Computed values

DFT-LDA gives antipolar orthorhombic Hf₀.₅Zr₀.₅O₂ (Pbca) with 6.25% of the cations replaced by La and 3.12% of the anions by Cl (cell and ions relaxed to zero stress, single Hf₁₅Zr₁₅La₂O₆₂Cl₂ SQS cell) (remark: not checked against measurements) a shortest lattice parameter of the pseudocubic cell of 5.030 angstrom, an intermediate-length cell edge in the pseudocubic setting of 5.079 angstrom and a longest pseudocubic lattice constant of 5.256 angstrom. r2SCAN+rVV10 gives Zn-doped antipolar orthorhombic Pbca ZrO₂ with 3.12% Zn on the cation sites and 1.56% charge-compensating O vacancies on the O sites (film constrained in plane to the (001) net of the polar phase, biaxially strained by +2%, own lowest-energy orientation, alloy modeled by one Zr₃₁ZnO₆₃ SQS) (remark: not checked against measurements) a shortest lattice parameter of the pseudocubic cell of 4.953 angstrom, an intermediate-length cell edge in the pseudocubic setting of 5.160 angstrom and a longest pseudocubic lattice constant of 5.369 angstrom. r2SCAN+rVV10 gives Sr-doped antipolar orthorhombic Pbca HfO₂ with 6.25% Sr on the cation sites and 3.12% charge-compensating O vacancies on the O sites (film constrained in plane to the (001) net of the polar phase, biaxially strained by 0%, own lowest-energy orientation, alloy modeled by one Hf₃₀Sr₂O₆₂ SQS) (remark: not checked against measurements) a shortest lattice parameter of the pseudocubic cell of 5.021 angstrom, an intermediate-length cell edge in the pseudocubic setting of 5.114 angstrom and a longest pseudocubic lattice constant of 5.258 angstrom. r2SCAN+rVV10 gives polar orthorhombic (Pca21) Hf0.5Zr0.5O2 with Ba on 6.25% of the cation sites and compensating vacancies on 3.12% of the O sites (clamped to the polar phase's (001) plane at +2% biaxial strain, in its own lowest orientation, one quasi-random Hf15Zr15Ba2O62 cell) (remark: not checked against measurements) a shortest lattice parameter of the pseudocubic cell of 4.993 angstrom, an intermediate-length cell edge in the pseudocubic setting of 5.136 angstrom and a longest pseudocubic lattice constant of 5.403 angstrom.